Calculated properties

Crystal & Case & Theory & Remark & ΔE for desorption of the volatile product [eV] \\
\hline
β-Si3N4(0001) with 6.0 NH2 and 6.0 NH per nm² & reaction N-H* + N-B(NH2)2* → (N)2B(NH2)* + NH3 (condensation; following N-H* + BCl3 → N-BCl2* + HCl and then N-BCl2* + NH3 → N-BCl(NH2)* + HCl and then N-BCl(NH2)* + NH3 → N-B(NH2)2* + HCl; the grafted B is bonded to one NH of the surface), 1.50 nm² cell & RPBE//r²SCAN+rVV10 & not checked against measurements; includes a rearrangement after desorption & -0.78 \\